{"compound": "rhombohedral Cs2 Hg1 K2 Sb2", "space_group": "R-3m, #166", "method": "GGA-PBEsol", "m_e* [mₑ]": 0.28}
{"compound": "monoclinic Hf3 S2 Se8 Zr2", "space_group": "Cm, #8", "system": "2D sheet, 2 layers", "method": "r2SCAN+D3(BJ)", "remark": "doubtful", "m_e* [mₑ]": 0.40}
{"compound": "monoclinic Hf3 S3 Se5 Ti1", "space_group": "Pm, #6", "method": "r2SCAN+rVV10", "remark": "doubtful", "m_e* [mₑ]": 0.57}
{"compound": "CaAg2SnS4", "space_group": "I-42m", "method": "r2SCAN+D3(BJ)-ATM", "m_e* [mₑ]": 0.26}
{"compound": "MgGe2O5", "space_group": "C2/c", "method": "r²SCAN", "m_e* [mₑ]": 0.32}
{"compound": "orthorhombic Al1 Ga1 S3", "space_group": "Cmc21, #36", "system": "2D sheet, 2 layers", "method": "DFT-LDA", "m_e* [mₑ]": 0.33}
{"compound": "hexagonal Br1 Cl2 Cs1", "space_group": "P63/mmc, #194", "method": "r²SCAN", "m_e* [mₑ]": 1.88}
{"compound": "cubic Co4 Ge3 Si1 V4", "space_group": "P-43m, #215", "method": "GGA-PBEsol", "m_e* [mₑ]": 0.38}
{"compound": "monoclinic Ag1 Cs1 S3", "space_group": "C2/c, #15", "method": "DFT-LDA", "m_e* [mₑ]": 0.32}
{"compound": "tetragonal Nb1 Se8 V1 Y2", "space_group": "I-4, #82", "method": "TM", "m_e* [mₑ]": 1.31}
{"compound": "triclinic Al4 As2 Ga1 N3", "space_group": "P1, #1", "method": "DFT-LDA", "remark": "doubtful", "m_e* [mₑ]": 0.30}
{"compound": "orthorhombic Br2 O4 Pb2 Sn1 Te1", "space_group": "Amm2, #38", "method": "MS2", "m_e* [mₑ]": 0.32}
{"compound": "Sc2SbAsS6", "space_group": "Pm", "method": "OFR2", "m_e* [mₑ]": 0.74}
{"compound": "rhombohedral Cd1 Cl6 Sn1", "space_group": "R-3, #148", "method": "DFT-LDA", "m_e* [mₑ]": 0.42}
{"compound": "orthorhombic Cd1 S2 Se1 Te1 Zn3", "space_group": "Imm2, #44", "method": "GGA-PBEsol", "m_e* [mₑ]": 0.11}
{"compound": "triclinic S3 Se1 Sn2", "space_group": "P-1, #2", "method": "r2SCAN+rVV10", "remark": "doubtful: differences from other cells or methods may come from unequal k-meshes, smearings or other settings", "m_e* [mₑ]": 0.39}